Computed values

| crystal | space group | case | functional | result | lab value |
|---|---|---|---|---|---|
| PbFCl-type SrFCl | - | +1.2% isotropic strain within the (001) plane | PBEsol | cell parameter a 4.141 Å; c 6.828 Å; ρ 4.030 g cm⁻³; mean distance to the closest neighbouring atom 2.665 Å; d_min(F–first shell) 2.484 Å; largest F–ligand distance in the first coordination shell 2.484 Å | unstrained SrFCl (PbFCl type, P4/nmm): a = 4.129 Å |
| GeSi2C2Sn | Imm2 | at 3 GPa | r2SCAN | cell parameter a 3.185 Å; lattice parameter b 3.537 Å; c 15.69 Å; ρ 5.101 g cm⁻³; mean distance to the closest neighbouring atom 2.008 Å; d_min(C–first shell) 1.889 Å | - |
| orthorhombic ordered Sc0.75In0.125Al0.125N | Pmmm, #47 | [100] axis strained uniaxially by +0.75% | PBE | cell parameter a 3.207 Å; lattice parameter b 6.337 Å; c 9.011 Å; ρ 4.747 g cm⁻³; mean distance to the closest neighbouring atom 2.192 Å; d_min(Al–first shell) 2.170 Å | - |
| Ge3Sn | P21/m | - | r2SCAN | cell parameter a 6.878 Å; lattice parameter b 4.133 Å; c 7.256 Å; ρ 5.420 g cm⁻³; mean distance to the closest neighbouring atom 2.524 Å; angle β between the conventional lattice vectors a and c 90.12 deg | - |
| HfZrN2 | P-6m2 | - | PBE | cell parameter a 3.171 Å; c 5.469 Å; ρ 10.38 g cm⁻³; mean distance to the closest neighbouring atom 2.278 Å; d_min(Zr–first shell) 2.299 Å; largest Zr–ligand distance in the first coordination shell 2.299 Å | - |
| Mg3NiO4 | Pm-3m | - | r2SCAN | cell parameter a 4.181 Å; ρ 4.443 g cm⁻³; mean distance to the closest neighbouring atom 2.091 Å | - |
| SnGe3Si2N8 | Pm | -1.6% biaxial strain in the (001) plane | PBEsol | cell parameter a 7.817 Å; lattice parameter b 3.028 Å; c 8.100 Å; ρ 4.981 g cm⁻³; mean distance to the closest neighbouring atom 1.797 Å; d_min(Si–first shell) 1.738 Å | - |
| Cs5Co2FeO6 | I-42d | - | PBE+U | cell parameter a 8.519 Å; c 18.26 Å | - |
| orthorhombic EuFe6Ge4Si2 | Cmcm, #63 | - | PBE+U | cell parameter a 8.189 Å; lattice parameter b 17.43 Å; c 5.036 Å | - |
| hexagonal Sc2LuAlO6 | P-6m2, #187 | under 1.5 GPa pressure | r2SCAN | cell parameter a 3.414 Å; c 11.74 Å; ρ 5.437 g cm⁻³; mean distance to the closest neighbouring atom 2.002 Å; d_min(Al–first shell) 1.794 Å; largest Al–ligand distance in the first coordination shell 1.971 Å | - |
| monoclinic ordered Hf0.75Zr0.25Se2 | C2/m, #12 | chemically ordered, C2/m | r2SCAN+D3(BJ) | cell parameter a 12.38 Å; lattice parameter b 7.519 Å; c 6.498 Å; ρ 6.911 g cm⁻³; mean distance to the closest neighbouring atom 2.664 Å | - |
| tetragonal BaLu2MnF10 | I4/mmm, #139 | - | PBE+U | cell parameter a 8.027 Å; c 11.46 Å | - |
| monoclinic ordered AlSb0.25P0.25As0.5 | Pm, #6 | [001] axis strained uniaxially by +1.5% | PBEsol | cell parameter a 7.047 Å; lattice parameter b 4.045 Å; c 7.150 Å; ρ 3.561 g cm⁻³; mean distance to the closest neighbouring atom 2.455 Å; d_min(As–first shell) 2.453 Å | - |
| orthorhombic ordered Ba0.5Ca0.5ZrO3 | Amm2, #38 | - | PBEsol | cell parameter a 8.257 Å; lattice parameter b 5.833 Å; c 5.948 Å; ρ 5.284 g cm⁻³; mean distance to the closest neighbouring atom 2.145 Å; minimum nearest-neighbour distance for Zr 2.029 Å | - |
| tetragonal Co2Pd5Cu21 | P4/mmm, #123 | - | PBE | cell parameter a 3.714 Å; c 25.56 Å | - |
| β-Ge3N4 | P63/m | - | PBEsol | cell parameter a 8.057 Å; c 3.085 Å; ρ 5.246 g cm⁻³; mean distance to the closest neighbouring atom 1.837 Å | a = 8.032, c = 3.078 Å (β); Ge3N4 (phase not stated): density = 5.25 g/cm³ (300 K) |
| orthorhombic MnS | Cmc2_1, #36 | - | PBEsol | cell parameter a 3.818 Å; lattice parameter b 6.421 Å; c 6.322 Å; ρ 3.729 g cm⁻³; mean distance to the closest neighbouring atom 2.316 Å | MnS (α, Fm-3m): density = 3.99 g/cm³ (pycnometry) |
| tetragonal CaCoNiP2 | I-4m2, #119 | [001] axis strained uniaxially by +2.4% | PBEsol | cell parameter a 3.816 Å; c 9.580 Å; ρ 5.229 g cm⁻³; mean distance to the closest neighbouring atom 2.388 Å; d_min(Ca–first shell) 2.957 Å; largest Ca–ligand distance in the first coordination shell 3.062 Å | - |
| orthorhombic InB5As6 | Amm2, #38 | under 3 GPa pressure | rev-vdW-DF2 | cell parameter a 6.704 Å; lattice parameter b 3.460 Å; c 18.79 Å; ρ 4.712 g cm⁻³; mean distance to the closest neighbouring atom 1.994 Å; d_min(As–first shell) 1.859 Å | - |
| ScTaSe2Te2 | P3m1 | - | PBE+D3(BJ) | cell parameter a 3.558 Å; c 13.55 Å; ρ 7.143 g cm⁻³; mean distance to the closest neighbouring atom 2.699 Å; d_min(Sc–first shell) 2.570 Å; largest Sc–ligand distance in the first coordination shell 2.570 Å | - |
| trigonal ScMn2Sb2 | P-3m1, #164 | -2.4% isotropic strain within the (0001) plane | PBEsol | cell parameter a 4.158 Å; c 6.942 Å; ρ 6.365 g cm⁻³; mean distance to the closest neighbouring atom 2.649 Å; d_min(Sc–first shell) 2.910 Å; largest Sc–ligand distance in the first coordination shell 2.910 Å | - |
| ScIn2AlO6 | R3 | +2% uniaxial strain along [0001] | PBEsol | cell parameter a 5.241 Å; c 14.24 Å; ρ 5.846 g cm⁻³; mean distance to the closest neighbouring atom 1.989 Å; d_min(Sc–first shell) 2.040 Å; largest Sc–ligand distance in the first coordination shell 2.207 Å | - |
| monoclinic ordered MoS0.25Se1.75 | Pm, #6 | +0.75% isotropic strain within the (001) plane | rev-vdW-DF2 | cell parameter a 5.731 Å; lattice parameter b 3.310 Å; c 12.91 Å; ρ 6.569 g cm⁻³; mean distance to the closest neighbouring atom 2.512 Å; d_min(Se–first shell) 2.539 Å | - |
| monoclinic In2GaN3 | Cm, #8 | -1.5% isotropic strain within the (010) plane | PBEsol | cell parameter a 12.42 Å; lattice parameter b 3.449 Å; c 7.987 Å; ρ 6.856 g cm⁻³; mean distance to the closest neighbouring atom 2.019 Å; d_min(In–first shell) 2.105 Å | - |
| orthorhombic WVO4 | Pna2_1, #33 | - | PBE+U | cell parameter a 5.001 Å; lattice parameter b 11.80 Å; c 4.577 Å | - |
| In5Al2PAs6 | Imm2 | -1.5% biaxial strain in the (001) plane | PBEsol | cell parameter a 4.140 Å; lattice parameter b 4.140 Å; c 42.20 Å; ρ 5.088 g cm⁻³; mean distance to the closest neighbouring atom 2.546 Å; d_min(P–first shell) 2.544 Å | - |
| Pd2Ni2SiGe3 | Pm | +1% biaxial strain in the (001) plane | PBEsol | cell parameter a 5.556 Å; lattice parameter b 3.510 Å; c 5.868 Å; ρ 8.363 g cm⁻³; mean distance to the closest neighbouring atom 2.368 Å; d_min(Pd–first shell) 2.446 Å | - |
| stannite-type Cu2CdSnSe4 | - | +2% isotropic strain within the (001) plane | PBE | cell parameter a 6.027 Å; c 11.29 Å; ρ 5.457 g cm⁻³; mean distance to the closest neighbouring atom 2.508 Å; d_min(Cu–first shell) 2.455 Å; largest Cu–ligand distance in the first coordination shell 2.455 Å | unstrained Cu2CdSnSe4 (stannite, I-42m): density = 5.77 g/cm³ (298 K); unstrained Cu2CdSnSe4 (tetragonal, I-42m): a = 5.832 Å |
| rhombohedral Li7TaO6 | R3, #146 | [0001] axis strained uniaxially by +1.5% | LDA | cell parameter a 5.412 Å; c 14.61 Å; ρ 4.376 g cm⁻³; mean distance to the closest neighbouring atom 1.886 Å; d_min(Li–first shell) 1.826 Å; largest Li–ligand distance in the first coordination shell 2.050 Å | - |
| monoclinic FeCr2S2Se2 | C2/m, #12 | -1.6% isotropic strain within the (001) plane | PBE | cell parameter a 12.46 Å; lattice parameter b 3.436 Å; c 6.226 Å; ρ 5.321 g cm⁻³; mean distance to the closest neighbouring atom 2.422 Å; d_min(Se–first shell) 2.464 Å | - |
| rhombohedral ordered SnS1.75Se0.25 | R3m, #160 | - | PBE | cell parameter a 7.537 Å; c 18.24 Å; ρ 4.321 g cm⁻³; mean distance to the closest neighbouring atom 2.613 Å | - |
| monoclinic ordered GeS0.75Se1.25 | C2, #5 | +2% isotropic strain within the (001) plane | PBE | cell parameter a 11.48 Å; lattice parameter b 6.060 Å; c 11.07 Å; ρ 3.720 g cm⁻³; mean distance to the closest neighbouring atom 2.323 Å; d_min(Ge–first shell) 2.264 Å | - |